Simulation summary

Cr2 Mn1 O8 [P-3] by r2SCAN+U+rVV10 => area-normalized exfoliation energy 18.5 meV Å⁻², E_exf 36 meV atom⁻¹, monolayer ionization potential 9.16 eV, monolayer electron affinity 7.27 eV
rutile SnO2 [P4_2/mnm], vacancy–vacancy complex (VO–VSn) by HSE06 (remark: v_O–v_Sn can rearrange into a lower defect; v_Sn(0) can rearrange into a lower defect; the host may rearrange around v_Sn(0); v_Sn can rearrange into a lower defect) => association energy (neutral pair from neutral constituents, isolated defects minus complex) 4.15 eV
Sb3 Se4(10-11) slab [R-3m], top layer Sb, then Se, Se, Sb and Se by r2SCAN+rVV10 => specific surface energy 0.28 J/m2
B2 C1 Ni2 Y1 [I4/mmm], neutral B vacancy (VB), B-rich growth conditions by r2SCAN => formation energy 2.21 eV
Ag1 K2 S4 Ta1(011) slab [Fddd], top layer K, then S, from the bulk band edges by r2SCAN+rVV10 => ionization potential 4.52 eV
Ge3 Pt1 Sr1(100) slab [I4mm], top layer Ge3 Pt1 Sr1, then Ge3 Pt1 Sr1 by r2SCAN => specific surface energy 0.79 J/m2
P2 Se6 Zn2 [C2/m] by r2SCAN+rVV10 => area-normalized exfoliation energy 16.7 meV Å⁻², E_exf 57 meV atom⁻¹, exfoliation energy E_exf referenced to a more stable stacking sequence 17.1 meV Å⁻², monolayer ionization potential 5.79 eV
La1 Zn5(0001) slab [P6/mmm], top layer LaZn2, then 3 Zn and, on the other side, top layer 3 Zn, then LaZn2 by r2SCAN => mean surface energy γ 1.21 J/m2, azimuthally averaged mean surface stress (tensile > 0) 2.2 N/m
wurtzite GaAs [P63mc], interstitial As, in the growth that favours it most by r2SCAN with HSE06 band edges => formation energy at the VBM for charge state +1 2.99 eV, formation energy at the VBM for charge state 0 3.36 eV, formation energy at the VBM for charge state -1 4.25 eV
Ag2 Ca1 Se4 Si1 [I222], Al substitutional on Si (AlSi) by HSE06 => (0/−) defect level above the top of the valence band 0.02 eV, (0/−) defect level below the bottom of the conduction band 0.78 eV
titanite-type CaAlTaO5, F substitutional on O (FO), Wyckoff position 4e at (0, 0.07, 0.25) by r2SCAN with HSE06 band edges (remark: further charges may be stable) => (+/0) defect level above the top of the valence band 4.72 eV, (+/0) defect level below the bottom of the conduction band 0.82 eV
La4Bi2S9 [Pnma], F on S's site, site 4c at 0.5 0.25 0.61, in the growth that favours it most by r2SCAN+rVV10 with HSE06 band edges => formation energy at the VBM for charge state +1 -0.09 eV, formation energy at the VBM for charge state 0 1.41 eV, formation energy at the VBM for charge state -1 2.51 eV
KAsF6 [R-3m], O on F's site by r2SCAN with HSE06 band edges => (2+/+) defect level above the top of the valence band 0.44 eV, (2+/+) defect level below the bottom of the conduction band 7.52 eV, (+/0) defect level above the top of the valence band 1.52 eV, (+/0) defect level below the bottom of the conduction band 6.45 eV, (0/−) defect level above the top of the valence band 4.75 eV, (0/−) defect level below the bottom of the conduction band 3.21 eV
TiO₂(B) [C2/m, No. 12], Ti-site Tb, Wyckoff 4i, at 0.1 0 0.21 in direct coordinates by r2SCAN with HSE06 band edges (remark: 4f levels left out) => (3+/−) defect level above the top of the valence band 1.05 eV, (3+/−) defect level below the bottom of the conduction band 3.33 eV
Hf1 O4 Zr1 [Pc], Y–Y complex (YHf–YZr), chemically ordered alloy by r2SCAN => (0/2−) defect level above the top of the valence band 0.06 eV
B1 La1 Mn2 Si2(001) slab [P4/mmm], top layer half a layer of La, then Si by r2SCAN => outward relaxation of surface La atoms relative to the slab center -0.20 angstrom
Ba4 Fe1 O8 Ru1(010) slab [Cmmm], top layer Ba2O2, then FeRuO4, from the bulk band edges by HSE06 => ionization potential 3.75 eV
cuprite Cu2O, diffusion of interstitial N, q = +1, unpaired electrons: 2 by HSE06 => energy barrier for three-dimensional migration 1.04 eV
c-In2O3, C–Ga complex (CO–GaIn) by PBE0 (remark: the host may rearrange around C_O(+4)) => association energy (C(O)^4+ + Ga(In)^0 ⇌ (C(O)-Ga(In))^4+, isolated defects minus complex) 1.10 eV
LiTaO3 [R3c], N migration by the interstitial mechanism, rhombohedral, charge -3 by HSE06 => energy barrier for three-dimensional migration 1.36 eV
Al6 Tc1(001) slab [Cmcm], top layer 2 Al, then Al by r2SCAN => E_vac − E_F 4.53 eV
Cr3 N1 Nb3(110) slab [Fd-3m], top layer 2 Nb, then CrN and, on the other side, top layer Cr, then Nb2Cr3N by r2SCAN => mean surface energy γ 2.58 J/m2, azimuthally averaged mean surface stress (tensile > 0) 0.8 N/m
Mg1 O8 Zn7(21-30) slab [P3m1], top layer ZnO (out of MgZnO2), then half a layer of Zn2O2, half a layer of Zn2O2, half a layer of Zn2O2 and MgZnO2, from the bulk band edges by r2SCAN => ionization potential 6.23 eV
Ca1 Ni4 Sn2(110) slab [I4/mcm], top layer half a layer of Ca, then Sn by r2SCAN => E_vac − E_F 2.85 eV